We ran r2SCAN on Al-site Mn at the coincidence interface of Al3Sc(111) on O-terminated α-quartz SiO2(0001) (Al-site substitutional solute 3.0 Å off the interface plane, 1 solute per 0.87 nm², 3:4 surface-cell ratio, 30° in-plane rotation, SiO2 under 1.7% and 1.7% strain) (remark: not checked against measurements; an idealized interface, with no sites tried inside the SiO2; the partner has distorted; a lower structure may exist) and found that its segregation energy from substitutional solution in the Al3Sc bulk (negative when the solute is bound) is 0.07 eV.

When Ag substituting for Sc at the Σ5 (210)[001] symmetric tilt grain boundary in L12 Al3Sc (substituting on the most open Sc site, one solute atom per 1.12 nm²) is calculated with r2SCAN (remark: not checked against measurements; the solute relaxes over 1 Å off that site), the segregation energy from substitutional solution in the Al3Sc bulk (negative when the solute is bound) is -0.71 eV.

We ran RPBE on P at the Sc site in the (111)-oriented Al3Sc/TiN coincidence-lattice interface with Ti-terminated TiN (solute coverage 1 atom per 0.87 nm², 1:4 coincidence cell, 0° rotation, TiN strained -3.4% and -3.4%) (remark: not checked against measurements; an idealized interface, with no sites tried inside the TiN) and found that its E_seg,min (from a substitutional site in bulk Al3Sc, negative if bound) is -1.79 eV.

When Cl in place of an interfacial Al atom in the Al3Sc(111)/Ti(0001) coincidence cell (Al-site substitution 3.6 Å from the interfacial plane, one impurity atom per 0.87 nm², supercell of 1:4 surface unit cells, 0° in-plane rotation, -1.6% and -1.6% strain applied to Ti) is calculated with r2SCAN (remark: not checked against measurements; an idealized interface, with no sites tried inside the Ti), the segregation energy from substitutional solution in the Al3Sc bulk (negative when the solute is bound) is -0.15 eV.

When Cl substituting for Sc at the coincidence interface of Al3Sc(111) with two sheets of graphene (substituting on the most open Sc site, one solute atom per 0.87 nm², matched at 3:16 surface cells, rotated by 30°, graphene strained by 1.8% and 1.8%) is calculated with r2SCAN+rVV10 (remark: not checked against measurements; an idealized interface, with no sites tried inside the graphene; the solute relaxes over 1 Å off that site), the segregation energy from substitutional solution in the Al3Sc bulk (negative when the solute is bound) is -2.76 eV.

We ran PBEsol on Cl-for-Sc substitution at the CSL interface of Al3Sc(111) and WC-type TaN(0001) (N-terminated) (solute coverage 1 atom per 0.87 nm², 1:4 coincidence cell, 0° rotation, TaN strained -1.6% and -1.6%) (remark: not checked against measurements; an idealized interface, with no sites tried inside the TaN) and found that its E_seg,min (from a substitutional site in bulk Al3Sc, negative if bound) is -0.84 eV.

When Cl in place of an interfacial Al atom in the Al3Sc(111)/Ru(0001) coincidence cell (one solute per 0.87 nm² of interface, lattice-matched at 3:13 surface cells with a 16.1° twist, mismatch strain of 2.7% and 2.7% taken up by Ru) is calculated with PBEsol (remark: not checked against measurements; an idealized interface, with no sites tried inside the Ru; the two sides sheared, so it depends on the coverage), the E_seg,min (from a substitutional site in bulk Al3Sc, negative if bound) is -0.90 eV.